Simulation summary

ordered Hg0.25Cd0.75Te (space group P-43m)
functional: a fit to the RPA's screening (on r²SCAN's bands)
inverse screening radius: 1.12 Å⁻¹

LiScO2 (space group I4_1/amd)
functional: a fit to the RPA's screening (on r²SCAN's bands)
inverse screening radius: 1.43 Å⁻¹

Al7O2F17 (space group C2)
functional: a fit to the RPA's screening (on r²SCAN's bands)
inverse screening radius: 1.49 Å⁻¹

cubic antiperovskite Mg3SbN
functional: a fit to the RPA's screening (on r²SCAN's bands)
inverse screening radius: 1.23 Å⁻¹